Computed values

crystal	symmetry	system	theory	electron affinity χ [eV]
rhombohedral ordered Cd0.5Mg0.5S0.5Se0.5	R3m	(11-20)-oriented surface, 6.2 Å film	PBEsol	3.74